Computed values

| Crystal | Symmetry | Method | Result |
|---|---|---|---|
| KBa7Bi2SbTe3 | P1 | r²SCAN+rVV10 | shear elastic modulus 17 GPa; Young modulus 43 GPa |
| V$_4$ZnSb$_2$ | I4/mcm, #140 | r²SCAN+rVV10 | net magnetization 0.00 μB per atom |
| NiSnO$_3$ | R32, #155 | DFT-HSE06 | site magnetic moment (max.) 1.71 μB; magnetic polarization J 0.00 T; E(lowest non-FM order) − E(FM) -2 meV per magnetic atom |
| MgTiN$_2$ | Fd$\bar{3}$m, #227 | DFT-r2SCAN | net magnetization 0.00 μB per atom |